compound  system  theory  remark  result
substitutional nitrogen (N_O) near the interface in an amorphous SiO₂-on-InGaZnO₄ stack, both layers amorphous  distance from interface 1 into the amorphous InGaZnO₄: 6.5 Å  TASK  one site in one model; a metastable level in HSE06; the glass itself may hold the carrier; the same calculation in HSE06 missed its lab check  Fermi level above the amorphous InGaZnO₄ VBM at which charge states 0 and -1 have equal formation energy 0.88 eV
oxygen interstitial near the heterointerface of an amorphous HfO₂ film on amorphous InGaZnO₄  3.8 Å from interface 1 on the amorphous HfO₂ side, 3 Hf neighbours at q = +2, 1 Ga, 2 Hf and 1 In neighbours at q = -2  TASK  one site in one model; the defect moves or rebonds away from this site; its depth differs with its charge; the same calculation in HSE06 missed its lab check  Fermi level above the amorphous InGaZnO₄ VBM at which charge states 0 and -2 have equal formation energy 1.14 eV
substitutional zinc (Zn_Al) near the interface in an amorphous Al₂O₃-on-InGaZnO₄ stack, both layers amorphous  at a depth of 0.4 Å in amorphous Al₂O₃ from interface 2, 4-fold coordinated by O  HISS  one site in one model; a metastable level in HSE06; involves a charge at which the stack's own anions bond to each other; not converged with the cell's size; the same calculation in HSE06 missed its lab check  Fermi level above the amorphous InGaZnO₄ VBM at which charge states +1 and 0 have equal formation energy 1.86 eV